Ir₂RuZn (P6₃/mmc, #194), spin-restricted
functional: GGA-PBE
shear modulus: 144 GPa
Young's modulus: 364 GPa

CrVO4-type GaO₄P (Cmcm, #63)
functional: r²SCAN
shear modulus: 83 GPa
Young's modulus: 203 GPa

CoMnO3(OH) (Pm)
functional: r2SCAN+rVV10
shear modulus: 146 GPa
Young's modulus: 358 GPa

CdF₆Ni (R-3, #148)
functional: r2SCAN+rVV10
shear modulus: 6 GPa
Young's modulus: 16 GPa

NaGaH4 (P6222)
functional: r²SCAN
shear modulus: 9 GPa
Young's modulus: 22 GPa

CdGeSr (P6₃/mmc, #194)
functional: r²SCAN
shear modulus: 33.8 GPa
Young's modulus: 81 GPa

F₄Li₃Na (R-3m, #166)
functional: r²SCAN
shear modulus: 45.7 GPa
Young's modulus: 112 GPa

AsGaS₄Zn₄ (I-4, #82)
functional: r²SCAN
shear modulus: 35 GPa
Young's modulus: 91 GPa

Ag₂LiO₄V (Pmn2₁, #31)
functional: r2SCAN+rVV10
shear modulus: 10 GPa
Young's modulus: 28 GPa

MoO₈V₃ (Cmmm, #65)
functional: r²SCAN
shear modulus: 116 GPa
Young's modulus: 298 GPa

CLaMo₂Si₂ (P4/mmm, #123)
functional: r²SCAN
shear modulus: 108 GPa
Young's modulus: 269 GPa

NaNi2AlO6 (C2/m)
functional: r2SCAN+rVV10
shear modulus: 49 GPa
Young's modulus: 125 GPa

Be₂CaN₂ (Pnma, #62)
functional: r²SCAN
shear modulus: 67 GPa
Young's modulus: 158 GPa

alpha-MgO₄S
functional: GGA-PBE
shear modulus: 46 GPa
Young's modulus: 113 GPa

Be₄KN₄Y (P4/nbm, #125)
functional: r2SCAN+rVV10
shear modulus: 61 GPa
Young's modulus: 150 GPa

Ni6Ge2As (P-62m)
functional: r²SCAN
shear modulus: 40 GPa
Young's modulus: 111 GPa